| Compound | Symmetry | Case | Method | Result |
|---|---|---|---|---|
| RhKTe2 | P-3m1 | - | PET-OMat-S (machine-learned potential) | elastic constant C44 19.24 GPa; Poisson's ratio (Hill average) 0.279; longitudinal speed of sound in a polycrystal 3.506 km/s; transverse speed of sound in a polycrystal 1.942 km/s; elastic Debye temperature 210.1 K |
| AuSr2LiO4 | P4/mmm | - | DFT (PBEsol) | elastic Debye temperature 378.2 K |
| Ga2O3 | Pbcn | (100)-plane biaxial strain: -1% | DFT (r2SCAN) | longest distance from O to its first shell of neighbours 2.168 Å; strain normal to the (100) plane 1.138 % |
| MgTiIrGa | F-43m | - | DFT (PBEsol) | lowest optical phonon at the zone centre (negative if imaginary) 156.3 cm⁻¹; birefringence (extraordinary less ordinary index) 0.000 |
| Ga2Sr | I41/amd | - | DFT (LDA) | formation energy -0.50 eV/atom |
| MnTi3 | Immm | - | DFT (PBEsol) | volume 14.7 Å³/atom |
| SnCu2BaS3Se | P1 | - | DFT (PBEsol) | volume 23.7 Å³/atom |
| BeO2 | Pa-3 | - | DFT (r2SCAN) | density 3.469 g/cm³; mean distance to the nearest neighbour 1.585 Å; lattice constant a 4.282 Å; mean distance from the Be site to its 6 nearest neighbours 1.819 Å |